IrMgO4 (001) (P21/c), 10.0 Å thick / SG4 (remark: doubtful: it includes the strain energy of another functional's geometry) / E_surf 1.32 J m-2
TaPtNiCu (I-4m2), (100) surface, 5.7 Å film / EAM (force field) / E_surf 2.15 J m-2
Hf2Ge (101) (I4/mcm), 4.1 Å thick / DFT-LDA (remark: doubtful: it includes the strain energy of another functional's geometry) / E_surf 2.34 J m-2
Pd8Si2P (110) (C2/m), 11.6 Å thick / HSE06 hybrid DFT (remark: doubtful: it includes the strain energy of another functional's geometry) / E_surf 1.49 J m-2